Simulation summary

Q: What does r2SCAN ΔSCF on r2SCAN+rVV10 geometries give for a surface W atom (bonded to 10 W, and to Ti of the adsorbate; 0.1 Å below the adsorbate-free surface's top heavy atom; W-W 2.66 to 3.27 Å, W-adsorbate Ti 2.55 Å) beside the adsorbed product of the step Ti(NMe2)4 → Ti(NMe2)3* + NMe2* on bare W(110) (coverage 0.88 per nm²) (remark: its lab check passed, but had no case like this; the product may have lower forms)?
A: The W 4f7/2 core-electron binding energy (CEBE) from E_F on a scale anchored to one measured line is 30.70 eV, the W 4f7/2 binding energy shift relative to the substrate peak is -0.69 eV, the W 4f7/2 XPS shift due to initial-state effects, measured from the substrate's own peak is -0.62 eV and the screening component of the substrate-referenced tungsten 4f7/2 binding-energy shift is -0.07 eV.